| Compound | System | Theory | Remark | Core-level Sc 2p3/2 binding-energy shift (relative to Sc bonded to 15 C in gaseous Sc(MeCp)3) [eV] | Initial-state part of the Sc 2p3/2 shift (relative to Sc bonded to 15 C in gaseous Sc(MeCp)3) [eV] | Final-state (screening) part of the Sc 2p3/2 shift (relative to Sc bonded to 15 C in gaseous Sc(MeCp)3) [eV] |
|---|---|---|---|---|---|---|
| (101) surface of α-cristobalite SiO2 with a single-silanol density of 4.9 nm⁻² | Sc atom (bonded to 11 C, and to O of the surface) of intact adsorbed Sc(MeCp)3, adsorption density 0.61 nm⁻² | r2SCAN ΔSCF on r2SCAN+rVV10 geometries | not checked against measurements; partly dissociated, with a bond stretched by over 18%; less sure for a transition metal in a compound | -0.52 | -0.01 | -0.51 |